DFT results

ωB97M-V//r2SCAN+rVV10 with a CCSD(T) cluster correction gives the etch step (*O)SiF3 + HF(g) → *OH + SiF4(g) (HF breaking the last Si-O back bond; once the site has reacted with 1 HF) on SiO2(0001) (α-quartz) with a surface hydroxyl density of 9.7 nm⁻² in the form of geminal silanols (A = 1.44 nm² per surface cell) (remark: r2SCAN+rVV10 missed its lab check on barriers; a higher saddle may lie on the way) an activation barrier (from the adsorbed state) of 1.64 eV, a transition-state energy (relative to the separated reactants) of 1.20 eV and a reverse barrier (from the adsorbed products) of 1.74 eV.
ωB97M-V//r2SCAN+rVV10 predicts that the reaction Mo(NtBu)2(NMe2)2 → MoC12H30N4* (in which the surface's N-Si bond parts; Mo(NtBu)2(NMe2)2 = bis(tert-butylimido)bis(dimethylamido)molybdenum) on a-Si3N4 with an areal density of 4.3 per nm² for NH2 and 4.3 per nm² for NH (slab cell with a surface area of 2.33 nm²) (remark: r2SCAN+rVV10 missed its lab check on barriers; its edge-sharing tetrahedra may be unusually reactive; one patch of a glass that a learned potential made; the slab has a lower form) has an activation barrier (from the adsorbed state) of 1.32 eV and a transition-state energy (relative to the separated reactants) of 0.11 eV.
HSE06-D3(BJ)//r2SCAN+rVV10 predicts that the etch step (*Si)Ge(OH)3 + H2O(g) → *SiH + Ge(OH)4(g) (H2O breaking the last Ge-Si back bond) on Si(111), with one H on each top Si atom (1.15 nm² cell) (remark: r2SCAN+rVV10 missed its lab check on barriers) has an activation barrier (from the adsorbed state) of 1.96 eV, a transition-state energy (relative to the separated reactants) of 1.50 eV and a reverse barrier (from the adsorbed products) of 1.38 eV.
rev-vdW-DF2//r2SCAN+rVV10 predicts that the reaction RuCp2 → C10H9Ru* + H* (by C-H scission, with further changes of bonds; RuCp2 = bis(cyclopentadienyl)ruthenium) on clean TiSi2(001) with the C54 structure (slab cell with a surface area of 1.57 nm²) (remark: r2SCAN+rVV10 missed its lab check on barriers; a higher saddle may lie on the way; includes a rearrangement of the surface; other bonds change too; the adsorbed molecule has a nearly broken bond; the slab has a lower form) has an activation barrier (from the adsorbed state) of 0.29 eV.
RPBE//r2SCAN+rVV10 predicts that the reaction Ru(dmbd)(CO)3 → C9H9O3Ru* + H* (by C-H scission; Ru(dmbd)(CO)3 = tricarbonyl(2,3-dimethylbutadiene)ruthenium) on clean (110) facet of W (slab cell with a surface area of 1.13 nm²) (remark: r2SCAN+rVV10 missed its lab check on barriers) has an activation barrier (from the adsorbed state) of 0.96 eV and a transition-state energy (relative to the separated reactants) of -1.46 eV.
HSE06-D3(BJ)//r2SCAN+rVV10 with a ωB97M-V cluster correction predicts that the reaction SnH3* + H* → SnH2* + H2(g) (elimination from an adsorbed fragment; the group's H leaves with the other site's H) at the two atoms of one dimer (Ge-SnH3 and Ge-H) on otherwise passivated Si(001)-(2×1):H surface (lateral cell size 2.36 nm²) (remark: not checked against measurements) has an activation barrier of 1.90 eV.
HSE06-D3(BJ)//r2SCAN+rVV10 gives the reaction Sc (adatom) + Al (top layer) → Sc (top layer) + Al (adatom) (an adatom's exchange into the top layer) on clean AlN(10-10) (1.23 nm² cell) (remark: not checked against measurements) an activation barrier of 1.56 eV and a reverse barrier of 1.96 eV.
rev-vdW-DF2//r2SCAN+rVV10 gives the reaction [C5H4N]* + Hf(NMe2)4 → NMe2* + [C5H4N]Hf(NMe2)3* (Hf(NMe2)4 = tetrakis(dimethylamido)hafnium) at a full inhibitor layer of pyridine (bound by pyridine → C5H4N* + ½ H2; 4.5 per nm²), less one molecule per cell, on bare TiN(100) (1.78 nm² cell) (remark: not checked against measurements; from a constrained structure, not a true saddle; its electronic state is in doubt) an activation barrier (from the adsorbed state) of 3.51 eV.
HSE06-D3(BJ)//r2SCAN+rVV10 predicts that the reaction MoOF4 → MoOF3* + F* on Cu2O(100) with a bridging OH density of 5.6 nm⁻², as a model of the native oxide on Cu (slab cell with a surface area of 1.43 nm²) (remark: r2SCAN+rVV10 missed its lab check on barriers; a lower path may exist; an electron probably moves on adsorption) has an activation barrier (from the adsorbed state) of 1.04 eV.
rev-vdW-DF2//r2SCAN+rVV10 gives the etch step *Al + *OH + HF(g) → *Al-F + H2O(g) (HF turning OH into H2O) on hydroxylated α-Al2O3(0001), with 5.1 terminal OH and 5.1 bridging OH per nm² (A = 1.37 nm² per surface cell) (remark: not checked against measurements) an activation barrier (from the adsorbed state) of 0.20 eV, a transition-state energy (relative to the separated reactants) of -0.65 eV, a reverse barrier (from the adsorbed products) of 0.69 eV and an overall barrier (largest rise from any state to a later one, desorption included) of 0.84 eV.
HSE06-D3(BJ)//r2SCAN+rVV10 gives the reaction Cl* + H* → HCl(g) (recombinative desorption) at two bonded surface atoms (Ga-Cl and N-H) on GaN (10-10) surface, otherwise clean (lateral cell area of 1.32 nm²) (remark: r2SCAN+rVV10 missed its lab check on barriers; no saddle was found) an activation barrier of 3.26 eV.
ωB97M-V//r2SCAN+rVV10 gives the reaction C3H7O* → C3H6 + O* + H* at a full inhibitor layer of isopropanol (bound by iPrOH + OH* → C3H7O* + H2O; 5.0 per nm²) on amorphous HfO2 with 6.7 OH/nm² (slab cell with a surface area of 1.19 nm²) (remark: r2SCAN+rVV10 missed its lab check on layers' densities and losses; a lower path may exist; one patch of a glass that a learned potential made) an activation barrier of 2.24 eV.
HSE06-D3(BJ)//r2SCAN+rVV10 gives the reaction Si4H10(g) → Si2H5* + Si2H5* (dissociative adsorption) at the two atoms of one dimer (bare Ge and bare Ge) on otherwise H-covered Ge(001)-2×1 (2.56 nm² cell) (remark: r2SCAN+rVV10 missed its lab check on barriers) an activation barrier (from the adsorbed state) of 0.25 eV, a transition-state energy (relative to the separated reactants) of -0.67 eV, a reverse barrier of 1.98 eV and an overall barrier (largest rise from any state to a later one) of 0.25 eV.